Calculated properties

Al2AgCo(10-10) (space group P-3m1, No. 164), 9.8 Å film / r²SCAN / net spin moment 0.3 Bohr magnetons per atom
CoBaTe2O8 (space group C2/m, No. 12) / PBEsol+U / net spin moment 0.2 Bohr magnetons per atom
Ga5Co6Hf(010) (space group Cmmm, No. 65), 12.2 Å film / HSE06 (remark: doubtful) / net spin moment 0.6 Bohr magnetons per atom
copper(II) hexafluorozirconate (CuZrF6) (space group C2/m, No. 12), (001) surface, 12.4 Å film / r²SCAN+rVV10 / net spin moment 0.1 Bohr magnetons per atom
Ni6Rh5Co3Pt2 (space group Fmm2, No. 42) / r²SCAN+rVV10 / net spin moment 1.0 Bohr magnetons per atom
NiPtFe2(100) (space group I-4m2, No. 119), 3.7 Å film / vdW-DF2 / net spin moment 1.8 Bohr magnetons per atom
Co2Fe2Ge, thin film exposing the (0001) face, about 12 Å thick (on the ordered crystal's own axes), with Mn for the outermost Fe / GGA-PBEsol / net spin moment 1.5 Bohr magnetons per atom
PtRh2Fe(100) (space group I-4m2, No. 119), 5.7 Å film / GGA-PBEsol / net spin moment 1.0 Bohr magnetons per atom